Relaxed structures from a DFT study of a vacancy of Si next to interstitial H in SiC (P63mc)

They can include metastable forms and reference structures, such as a clean host or a free molecule. Learned potentials proposed many of the starting structures, and made any amorphous part.

A periodic cell (C200HSi199, charge -1, net moment 2 μB), relaxed in DD-r2SCAN (15.1% exact exchange):
400
Lattice="15.3472 0 0 -7.6736 13.2911 0 0 0 20.0951" pbc="T T T"
Si 0 0.01 0.007
Si 3.063 0.004 0.003
Si 6.137 0.002 0.001
Si 9.21 0.002 0.001
Si 12.284 0.004 0.003
Si -1.527 2.654 0.007
Si 1.526 2.654 0.007
Si 4.598 2.66 0.001
Si 7.673 2.659 0
Si 10.749 2.66 0.001
Si 0 5.309 0.003
Si 3.068 5.311 0.001
Si 6.137 5.316 0
Si 9.209 5.316 0
Si 12.279 5.311 0.001
Si -4.605 7.974 0
Si -1.535 7.972 0.001
Si 1.535 7.972 0.001
Si 4.604 7.974 0
Si 7.673 7.976 0
Si -3.072 10.634 0.001
Si 0 10.633 0
Si 3.071 10.634 0.001
Si 6.143 10.637 0.001
Si 9.204 10.637 0.001
C 1.657 2.729 1.824
C 13.689 2.729 1.824
C 7.673 13.149 1.824
C 4.613 2.655 1.886
C 7.673 2.658 1.884
C 10.734 2.655 1.886
C -3.072 5.326 1.886
C 0 5.322 1.885
C 3.071 5.326 1.886
C 6.138 5.316 1.884
C 9.208 5.316 1.884
C -4.604 7.975 1.884
C -1.534 7.977 1.885
C 1.534 7.977 1.885
C 4.604 7.975 1.884
C 7.673 7.975 1.884
C -6.132 10.627 1.886
C -3.068 10.633 1.885
C 0 10.633 1.884
C 3.067 10.633 1.885
C 6.131 10.627 1.886
C -4.6 13.289 1.885
C -1.534 13.29 1.885
C 1.533 13.29 1.885
C 4.599 13.289 1.885
Si 3.05 1.769 2.511
Si 6.139 1.772 2.511
Si 9.208 1.772 2.511
Si 12.297 1.769 2.511
Si -1.523 4.416 2.511
Si 1.522 4.416 2.511
Si 4.599 4.428 2.509
Si 7.673 4.43 2.51
Si 10.748 4.428 2.509
Si -3.07 7.089 2.511
Si 0 7.086 2.511
Si 3.069 7.089 2.511
Si 6.138 7.089 2.51
Si 9.208 7.089 2.51
Si -4.604 9.747 2.511
Si -1.535 9.747 2.511
Si 1.534 9.747 2.511
Si 4.604 9.747 2.511
Si 7.673 9.753 2.509
Si -6.146 12.423 2.511
Si -3.072 12.407 2.511
Si 0 12.405 2.511
Si 3.072 12.407 2.511
Si 6.145 12.423 2.511
H 0 1.772 3.423
C 3.069 1.772 4.406
C 6.14 1.772 4.403
C 9.207 1.772 4.403
C 12.277 1.772 4.406
C -1.534 4.431 4.406
C 1.534 4.431 4.406
C 4.603 4.43 4.402
C 7.673 4.43 4.402
C 10.743 4.43 4.402
C -3.07 7.09 4.403
C 0 7.089 4.404
C 3.069 7.09 4.403
C 6.138 7.089 4.402
C 9.208 7.089 4.402
C -4.603 9.746 4.403
C -1.535 9.747 4.403
C 1.534 9.747 4.403
C 4.603 9.746 4.403
C 7.673 9.747 4.402
C -6.138 12.405 4.406
C -3.07 12.405 4.404
C 0 12.405 4.403
C 3.069 12.405 4.404
C 6.138 12.405 4.406
C 0 1.772 4.514
Si 3.066 0.002 5.021
Si 6.138 0 5.022
Si 9.209 0 5.022
Si 12.281 0.002 5.021
Si 1.539 2.661 5.034
Si 4.601 2.657 5.019
Si 7.673 2.658 5.021
Si 10.745 2.657 5.019
Si 13.808 2.661 5.034
Si -3.067 5.315 5.019
Si 0 5.313 5.021
Si 3.066 5.315 5.019
Si 6.137 5.316 5.02
Si 9.209 5.316 5.02
Si -4.604 7.975 5.021
Si -1.535 7.974 5.022
Si 1.534 7.974 5.022
Si 4.603 7.975 5.021
Si 7.673 7.976 5.02
Si -6.139 10.636 5.019
Si -3.07 10.634 5.022
Si 0 10.633 5.022
Si 3.07 10.634 5.022
Si 6.139 10.636 5.019
Si 7.673 13.286 5.034
C 3.069 0 6.91
C 6.139 0 6.908
C 9.208 0 6.908
C 12.277 0 6.91
C 1.541 2.662 6.923
C 4.605 2.659 6.908
C 7.673 2.659 6.908
C 10.742 2.659 6.908
C 13.805 2.662 6.923
C -3.071 5.317 6.908
C 0 5.317 6.91
C 3.07 5.317 6.908
C 6.139 5.317 6.907
C 9.208 5.317 6.907
C -4.605 7.975 6.908
C -1.535 7.975 6.908
C 1.534 7.975 6.908
C 4.604 7.975 6.908
C 7.673 7.975 6.907
C -6.139 10.632 6.908
C -3.07 10.633 6.908
C 0 10.633 6.908
C 3.069 10.633 6.908
C 6.139 10.632 6.908
C 7.673 13.283 6.923
Si 1.534 0.887 7.538
Si 4.603 0.887 7.535
Si 7.673 0.886 7.534
Si 10.744 0.887 7.535
Si 13.813 0.887 7.539
Si 0 3.544 7.539
Si 3.071 3.546 7.541
Si 6.138 3.544 7.534
Si 9.208 3.544 7.534
Si 12.276 3.546 7.541
Si -1.535 6.202 7.535
Si 1.534 6.202 7.535
Si 4.604 6.203 7.534
Si 7.673 6.203 7.534
Si 10.743 6.203 7.534
Si -3.07 8.861 7.534
Si 0 8.861 7.535
Si 3.069 8.861 7.534
Si 6.139 8.861 7.534
Si 9.208 8.861 7.534
Si -4.605 11.52 7.535
Si -1.535 11.519 7.535
Si 1.535 11.519 7.535
Si 4.605 11.52 7.535
Si 7.673 11.517 7.541
C 1.535 0.886 9.43
C 4.604 0.887 9.427
C 7.673 0.886 9.426
C 10.742 0.887 9.427
C 13.812 0.886 9.43
C 0 3.545 9.43
C 3.072 3.546 9.431
C 6.139 3.545 9.426
C 9.208 3.545 9.426
C 12.275 3.546 9.431
C -1.535 6.203 9.427
C 1.535 6.203 9.427
C 4.604 6.203 9.426
C 7.673 6.203 9.425
C 10.742 6.203 9.426
C -3.07 8.861 9.426
C 0 8.861 9.426
C 3.069 8.861 9.426
C 6.139 8.86 9.426
C 9.208 8.86 9.426
C -4.605 11.519 9.427
C -1.535 11.519 9.426
C 1.534 11.519 9.426
C 4.604 11.519 9.427
C 7.673 11.516 9.431
Si 0 -0.001 10.048
Si 3.069 0 10.047
Si 6.139 0 10.046
Si 9.208 0 10.046
Si 12.277 0 10.047
Si -1.536 2.659 10.048
Si 1.535 2.659 10.048
Si 4.605 2.659 10.048
Si 7.673 2.659 10.046
Si 10.742 2.659 10.048
Si -3.07 5.317 10.048
Si 0 5.317 10.047
Si 3.07 5.317 10.048
Si 6.139 5.317 10.046
Si 9.208 5.317 10.046
Si -4.605 7.975 10.046
Si -1.535 7.975 10.046
Si 1.535 7.975 10.046
Si 4.604 7.975 10.046
Si 7.673 7.975 10.046
Si -6.139 10.632 10.048
Si -3.07 10.633 10.046
Si 0 10.633 10.046
Si 3.069 10.633 10.046
Si 6.138 10.632 10.048
C 0 0 11.932
C 3.07 0 11.931
C 6.139 0 11.931
C 9.208 0 11.931
C 12.277 0 11.931
C -1.535 2.659 11.932
C 1.535 2.659 11.932
C 4.605 2.658 11.932
C 7.673 2.658 11.93
C 10.742 2.658 11.932
C -3.07 5.318 11.932
C 0 5.317 11.931
C 3.069 5.318 11.932
C 6.139 5.317 11.931
C 9.208 5.317 11.931
C -4.604 7.975 11.93
C -1.535 7.975 11.931
C 1.534 7.975 11.931
C 4.604 7.975 11.93
C 7.673 7.975 11.931
C -6.139 10.632 11.932
C -3.069 10.633 11.931
C 0 10.633 11.931
C 3.069 10.633 11.931
C 6.138 10.632 11.932
Si 0 1.772 12.56
Si 3.069 1.772 12.56
Si 6.139 1.772 12.56
Si 9.208 1.772 12.56
Si 12.277 1.772 12.56
Si -1.535 4.431 12.56
Si 1.534 4.431 12.56
Si 4.604 4.431 12.56
Si 7.673 4.43 12.56
Si 10.743 4.431 12.56
Si -3.07 7.089 12.56
Si 0 7.089 12.56
Si 3.069 7.089 12.56
Si 6.139 7.089 12.56
Si 9.208 7.089 12.56
Si -4.604 9.747 12.56
Si -1.535 9.747 12.56
Si 1.534 9.747 12.56
Si 4.603 9.747 12.56
Si 7.673 9.747 12.56
Si -6.139 12.405 12.56
Si -3.069 12.405 12.56
Si 0 12.405 12.56
Si 3.069 12.405 12.56
Si 6.138 12.405 12.56
C 0 1.772 14.447
C 3.07 1.772 14.448
C 6.139 1.772 14.448
C 9.207 1.772 14.448
C 12.277 1.772 14.448
C -1.535 4.431 14.448
C 1.534 4.431 14.448
C 4.604 4.431 14.449
C 7.673 4.43 14.449
C 10.743 4.431 14.449
C -3.07 7.09 14.448
C 0 7.09 14.449
C 3.069 7.09 14.448
C 6.138 7.089 14.449
C 9.208 7.089 14.449
C -4.603 9.747 14.448
C -1.535 9.747 14.45
C 1.534 9.747 14.45
C 4.603 9.747 14.448
C 7.673 9.747 14.449
C -6.139 12.405 14.448
C -3.069 12.405 14.449
C 0 12.405 14.45
C 3.069 12.405 14.449
C 6.138 12.405 14.448
Si 0 0.001 15.071
Si 3.069 0 15.072
Si 6.139 0 15.072
Si 9.208 0 15.072
Si 12.277 0 15.072
Si -1.535 2.658 15.071
Si 1.534 2.658 15.071
Si 4.604 2.658 15.07
Si 7.673 2.658 15.072
Si 10.742 2.658 15.07
Si -3.069 5.318 15.07
Si 0 5.317 15.072
Si 3.069 5.318 15.07
Si 6.138 5.316 15.072
Si 9.208 5.316 15.072
Si -4.604 7.975 15.072
Si -1.535 7.975 15.072
Si 1.534 7.975 15.072
Si 4.603 7.975 15.072
Si 7.673 7.975 15.072
Si -6.138 10.633 15.07
Si -3.07 10.633 15.072
Si 0 10.633 15.072
Si 3.069 10.633 15.072
Si 6.138 10.633 15.07
C 0 -0.001 16.95
C -1.536 2.659 16.95
C 1.535 2.659 16.95
C 4.606 2.657 16.95
C 10.741 2.657 16.95
C -3.07 5.319 16.95
C 3.069 5.319 16.95
C -6.137 10.632 16.95
C 6.137 10.632 16.95
C 3.07 0 16.952
C 6.139 0 16.955
C 9.208 0 16.955
C 12.277 0 16.952
C 7.673 2.658 16.954
C 0 5.317 16.952
C 6.139 5.317 16.954
C 9.208 5.317 16.954
C -4.604 7.975 16.954
C -1.535 7.975 16.955
C 1.534 7.975 16.955
C 4.604 7.975 16.954
C 7.673 7.975 16.954
C -3.07 10.633 16.955
C 0 10.633 16.955
C 3.069 10.633 16.955
Si 1.534 0.887 17.585
Si 4.602 0.887 17.585
Si 7.673 0.886 17.585
Si 10.744 0.887 17.585
Si 13.813 0.887 17.585
Si 0 3.544 17.585
Si 3.071 3.545 17.58
Si 6.138 3.544 17.585
Si 9.209 3.544 17.585
Si 12.276 3.545 17.58
Si -1.535 6.201 17.585
Si 1.534 6.201 17.585
Si 4.603 6.202 17.585
Si 7.673 6.203 17.585
Si 10.744 6.202 17.585
Si -3.07 8.861 17.585
Si 0 8.86 17.585
Si 3.069 8.861 17.585
Si 6.138 8.862 17.585
Si 9.208 8.862 17.585
Si -4.606 11.52 17.585
Si -1.535 11.519 17.585
Si 1.535 11.519 17.585
Si 4.605 11.52 17.585
Si 7.673 11.517 17.58
C 1.535 0.886 19.465
C 4.603 0.886 19.473
C 7.673 0.886 19.474
C 10.743 0.886 19.473
C 13.812 0.886 19.465
C 0 3.545 19.465
C 3.074 3.547 19.456
C 6.139 3.544 19.473
C 9.208 3.544 19.473
C 12.273 3.547 19.456
C -1.535 6.202 19.473
C 1.534 6.202 19.473
C 4.603 6.203 19.473
C 7.673 6.203 19.473
C 10.743 6.203 19.473
C -3.069 8.861 19.474
C 0 8.861 19.474
C 3.069 8.861 19.474
C 6.138 8.861 19.473
C 9.209 8.861 19.473
C -4.605 11.52 19.473
C -1.535 11.519 19.474
C 1.534 11.519 19.474
C 4.604 11.52 19.473
C 7.673 11.514 19.456

A periodic cell (C200HSi199, charge -2, net moment 1 μB), relaxed in DD-r2SCAN (15.1% exact exchange):
400
Lattice="15.3472 0 0 -7.6736 13.2911 0 0 0 20.0951" pbc="T T T"
Si 0 0.001 -0.001
Si 3.069 0.001 0
Si -1.535 2.658 0
Si 1.534 2.659 0
Si 4.603 2.659 0
Si -3.069 5.316 -0.001
Si 0 5.316 0
Si 3.069 5.317 -0.001
Si 6.138 5.316 -0.001
Si -4.604 7.974 -0.001
Si -1.534 7.974 0
Si 1.535 7.974 0
Si 4.603 7.974 -0.001
Si 7.673 7.974 -0.002
Si -6.139 10.634 -0.001
Si -3.069 10.633 -0.002
C 0.001 0.001 1.882
C 3.068 0.001 1.883
C 6.138 0.001 1.881
C 9.208 0.001 1.88
C 12.278 0 1.881
C -1.535 2.659 1.884
C 1.534 2.659 1.884
C 4.603 2.659 1.884
C 7.673 2.659 1.881
C 10.743 2.659 1.881
C -3.069 5.317 1.882
C 0 5.317 1.884
C 3.069 5.317 1.884
C 6.138 5.317 1.883
C 9.208 5.318 1.881
C -4.604 7.975 1.883
C -1.535 7.974 1.883
C 1.534 7.974 1.884
C 4.604 7.974 1.882
C 7.674 7.975 1.882
C -6.139 10.633 1.883
C -3.07 10.633 1.881
C 0 10.633 1.881
C 3.07 10.633 1.881
C 6.14 10.633 1.88
Si -0.001 1.772 2.515
Si 3.069 1.773 2.514
Si 6.139 1.773 2.512
Si 9.208 1.772 2.513
Si 12.277 1.772 2.515
Si -1.536 4.43 2.516
Si 1.534 4.431 2.515
Si 4.604 4.431 2.514
Si 7.674 4.431 2.512
Si 10.743 4.431 2.512
Si -3.069 7.088 2.514
Si 0 7.089 2.515
Si 3.069 7.09 2.514
Si 6.139 7.089 2.513
Si 9.208 7.088 2.513
Si -4.604 9.747 2.513
Si -1.535 9.747 2.511
Si 1.535 9.748 2.513
Si 4.605 9.748 2.511
Si 7.673 9.747 2.513
Si -6.14 12.406 2.514
Si -3.07 12.405 2.512
Si 0.001 12.407 2.512
Si 3.068 12.407 2.513
Si 6.139 12.405 2.512
C -0.001 1.773 4.403
C 3.068 1.773 4.402
C 6.137 1.774 4.399
C 9.207 1.773 4.397
C 12.277 1.772 4.399
C -1.535 4.43 4.404
C 1.534 4.431 4.403
C 4.604 4.432 4.402
C 7.673 4.433 4.398
C 10.743 4.434 4.396
C -3.069 7.089 4.402
C 0 7.089 4.403
C 3.069 7.09 4.403
C 6.139 7.09 4.401
C 9.209 7.09 4.401
C -4.604 9.747 4.401
C -1.537 9.746 4.397
C 1.535 9.748 4.399
C 4.607 9.747 4.397
C 7.675 9.747 4.401
C -6.139 12.405 4.401
C -3.072 12.405 4.398
C -0.001 12.407 4.397
C 3.068 12.406 4.397
C 6.141 12.404 4.395
Si 3.069 0 5.026
Si 6.138 0 5.023
Si 9.209 0.002 5.035
Si 15.345 -0.001 5.028
Si 1.533 2.658 5.028
Si 4.605 2.658 5.026
Si 7.674 2.66 5.024
Si 10.74 2.66 5.029
Si 13.807 2.656 5.032
Si -0.002 5.317 5.028
Si 3.069 5.318 5.027
Si 6.14 5.318 5.025
Si 9.21 5.316 5.026
Si 12.276 5.316 5.028
Si -4.604 7.975 5.026
Si -1.535 7.976 5.026
Si 1.534 7.979 5.028
Si 4.605 7.978 5.026
Si 7.675 7.975 5.026
Si -6.139 10.633 5.026
Si -3.069 10.634 5.025
Si -0.003 10.636 5.022
Si 3.073 10.636 5.022
Si 6.14 10.635 5.026
Si 4.604 13.289 5.028
C 0 0 6.907
C 3.069 0.001 6.906
C 6.133 0.002 6.896
C 9.209 0.006 6.91
C 1.533 2.659 6.909
C 4.602 2.66 6.907
C 7.67 2.664 6.895
C 10.736 2.665 6.891
C 13.808 2.656 6.911
C -3.069 5.317 6.908
C -0.001 5.318 6.909
C 3.069 5.319 6.908
C 6.139 5.319 6.906
C 9.208 5.318 6.906
C -4.603 7.976 6.907
C -1.534 7.977 6.907
C 1.535 7.979 6.91
C 4.605 7.977 6.907
C 7.675 7.975 6.907
C -6.137 10.633 6.907
C -3.069 10.634 6.907
C -0.005 10.635 6.893
C 3.077 10.634 6.892
C 6.142 10.632 6.906
C 4.609 13.282 6.889
Si 1.533 0.885 7.539
Si 4.606 0.885 7.539
Si 7.675 0.888 7.535
Si -0.007 3.542 7.541
Si 3.068 3.545 7.539
Si 6.142 3.545 7.538
Si 9.211 3.537 7.538
Si -1.537 6.204 7.54
Si 1.533 6.207 7.54
Si 4.606 6.206 7.538
Si 7.676 6.202 7.538
Si 10.744 6.2 7.539
Si -3.068 8.863 7.538
Si 0 8.871 7.541
Si 3.071 8.871 7.542
Si 6.14 8.864 7.538
Si 9.209 8.861 7.538
Si -4.603 11.52 7.538
Si -1.53 11.525 7.537
Si 1.54 11.527 7.527
Si 4.602 11.526 7.537
Si 7.673 11.521 7.539
Si 10.759 0.892 7.585
Si 13.801 0.88 7.551
Si 12.266 3.537 7.551
C 1.544 0.886 9.427
C 4.596 0.887 9.427
C 7.595 0.927 9.392
C 13.844 0.877 9.434
C 10.881 0.957 9.356
C 0.001 3.546 9.428
C 3.069 3.547 9.427
C 9.209 3.544 9.423
C 6.134 3.554 9.425
C 12.283 3.571 9.433
C -1.532 6.21 9.428
C 1.536 6.206 9.428
C 4.607 6.203 9.427
C 7.676 6.203 9.427
C 10.744 6.206 9.427
C -3.071 8.862 9.428
C -0.008 8.858 9.43
C 3.083 8.854 9.429
C 6.145 8.861 9.427
C 9.21 8.861 9.427
C 1.538 11.316 9.352
C -4.603 11.519 9.427
C -1.539 11.523 9.427
C 4.615 11.52 9.422
C 7.681 11.518 9.427
H 8.496 0.445 9.784
Si 0.007 0.003 10.048
Si 3.072 0.003 10.048
Si 12.24 0.026 10.031
Si 10.745 2.604 10.031
Si 1.534 2.659 10.046
Si 4.607 2.659 10.046
Si 7.676 2.659 10.048
Si 13.803 2.652 10.042
Si -3.066 5.318 10.048
Si 0 5.318 10.046
Si 3.07 5.319 10.046
Si 6.14 5.316 10.047
Si 9.213 5.305 10.045
Si -4.603 7.973 10.047
Si -1.535 7.976 10.05
Si 1.538 7.985 10.047
Si 4.609 7.975 10.048
Si 7.675 7.974 10.047
Si -6.138 10.634 10.047
Si -3.067 10.636 10.049
Si 6.137 10.64 10.045
Si 6.138 0.006 10.055
Si -0.006 10.646 10.067
Si 3.085 10.649 10.059
C 12.277 -0.001 11.93
C 1.535 2.658 11.932
C 4.604 2.658 11.932
C 7.674 2.657 11.931
C 10.741 2.654 11.93
C 13.811 2.657 11.932
C -3.07 5.319 11.935
C 0 5.317 11.932
C 3.07 5.318 11.932
C 6.141 5.316 11.932
C 9.209 5.315 11.931
C -4.604 7.974 11.933
C -1.537 7.975 11.935
C 1.535 7.977 11.933
C 4.608 7.975 11.934
C 7.675 7.974 11.932
C -6.138 10.632 11.933
C -3.07 10.632 11.934
C -0.005 10.632 11.943
C 3.073 10.633 11.937
C 6.141 10.633 11.932
C -7.67 13.289 11.935
C -4.604 13.29 11.934
C -1.538 13.289 11.937
C 1.525 13.279 12.076
Si 9.212 1.718 12.538
Si 12.265 1.763 12.549
Si 3.028 12.433 12.539
Si -0.005 1.771 12.555
Si 3.071 1.772 12.557
Si 6.149 1.767 12.555
Si -1.538 4.426 12.555
Si 1.534 4.43 12.556
Si 4.607 4.429 12.556
Si 7.678 4.418 12.556
Si 10.742 4.412 12.551
Si -3.069 7.086 12.56
Si 0.001 7.091 12.557
Si 3.07 7.092 12.557
Si 6.14 7.087 12.558
Si 9.209 7.083 12.557
Si -4.603 9.747 12.559
Si 7.672 9.749 12.557
Si -1.53 9.751 12.562
Si 1.536 9.759 12.556
Si 4.599 9.754 12.558
Si -6.14 12.406 12.559
Si -3.062 12.408 12.56
Si 0.038 12.427 12.555
Si 6.125 12.412 12.552
C 1.535 4.43 14.45
C 10.744 4.432 14.45
C 0 1.772 14.45
C 3.069 1.772 14.451
C 6.14 1.77 14.453
C 9.208 1.794 14.463
C 12.276 1.771 14.452
C -1.535 4.43 14.45
C 4.604 4.43 14.45
C 7.672 4.433 14.451
C -3.07 7.088 14.453
C 0 7.089 14.451
C 3.069 7.089 14.45
C 6.139 7.088 14.451
C 9.209 7.088 14.45
C -4.605 9.746 14.452
C -1.539 9.742 14.455
C 1.534 9.749 14.454
C 4.607 9.743 14.452
C 7.674 9.746 14.451
C -6.139 12.404 14.452
C -3.075 12.404 14.454
C -0.026 12.39 14.473
C 3.09 12.393 14.465
C 6.143 12.404 14.45
Si 1.534 13.289 15.027
Si 3.069 -0.001 15.069
Si 15.345 -0.001 15.066
Si 1.534 2.657 15.067
Si 4.609 2.655 15.067
Si 7.682 2.657 15.069
Si 10.736 2.657 15.067
Si 13.806 2.654 15.066
Si -0.001 5.316 15.067
Si 3.07 5.317 15.067
Si 6.141 5.315 15.067
Si 9.21 5.313 15.066
Si 12.275 5.314 15.066
Si -4.604 7.974 15.068
Si -1.536 7.975 15.069
Si 1.535 7.981 15.067
Si 4.605 7.976 15.068
Si 7.674 7.974 15.067
Si -6.139 10.633 15.068
Si -3.069 10.633 15.069
Si -0.005 10.637 15.074
Si 3.074 10.64 15.07
Si 6.138 10.635 15.066
Si -1.534 13.284 15.074
Si 4.601 13.285 15.068
C 9.208 -0.001 16.945
C 0 0.001 16.955
C 3.068 0.001 16.957
C 6.134 0.002 16.963
C 12.281 0.002 16.96
C -1.534 2.659 16.955
C 1.534 2.659 16.955
C 4.603 2.659 16.956
C 7.67 2.66 16.96
C 10.746 2.66 16.959
C -3.069 5.316 16.955
C 0 5.316 16.955
C 3.069 5.316 16.955
C 6.138 5.316 16.955
C 9.208 5.316 16.955
C -4.604 7.974 16.956
C -1.535 7.973 16.957
C 1.535 7.973 16.956
C 4.604 7.974 16.956
C 7.674 7.974 16.955
C -6.139 10.633 16.956
C -3.07 10.633 16.957
C -0.001 10.627 16.963
C 3.069 10.628 16.961
C 6.139 10.633 16.955
Si 1.534 0.886 17.582
Si 4.604 0.887 17.584
Si 7.677 0.884 17.577
Si 10.739 0.884 17.576
Si 13.811 0.886 17.583
Si -0.001 3.544 17.581
Si 3.069 3.544 17.581
Si 6.139 3.543 17.583
Si 9.208 3.541 17.581
Si 12.277 3.542 17.583
Si -1.535 6.202 17.582
Si 1.534 6.203 17.581
Si 4.604 6.202 17.581
Si 7.674 6.201 17.581
Si 10.743 6.201 17.581
Si -3.069 8.861 17.582
Si 0.001 8.861 17.585
Si 3.068 8.862 17.583
Si 6.138 8.861 17.581
Si 9.208 8.861 17.582
Si -4.604 11.52 17.582
Si -1.533 11.52 17.583
Si 1.535 11.523 17.577
Si 4.602 11.521 17.581
Si 7.672 11.52 17.581
C 1.534 0.887 19.473
C 4.602 0.888 19.476
C 7.673 0.886 19.472
C 10.743 0.886 19.472
C 13.814 0.887 19.475
C 0 3.545 19.474
C 3.068 3.545 19.474
C 6.137 3.545 19.475
C 9.208 3.545 19.473
C 12.279 3.545 19.475
C -1.534 6.202 19.474
C 1.534 6.202 19.474
C 4.603 6.202 19.473
C 7.673 6.203 19.473
C 10.743 6.202 19.473
C -3.069 8.86 19.474
C 0 8.859 19.476
C 3.069 8.859 19.475
C 6.139 8.86 19.473
C 9.208 8.861 19.473
C -4.605 11.52 19.474
C -1.536 11.519 19.475
C 1.535 11.519 19.472
C 4.605 11.519 19.474
C 7.674 11.52 19.473
Si 6.139 0.001 20.093
Si 9.208 0 20.092
Si 12.277 0.001 20.093
Si 7.673 2.657 20.093
Si 10.743 2.657 20.093
Si 9.208 5.316 20.093
Si 0.001 10.633 20.093
Si 3.069 10.634 20.093
Si 6.138 10.633 20.093
